O at the Σ5 (210)[001] symmetric tilt grain boundary of Ir (fcc), interstitial dopant, areal concentration 3.03×10¹⁸ m⁻² by r²SCAN (remark: the solute changed the boundary's structure) => shortest O-Ir distance 1.96 Å, Bader charge of the O solute -0.89 e, expansion normal to the boundary, relative to the clean one 0.20 Å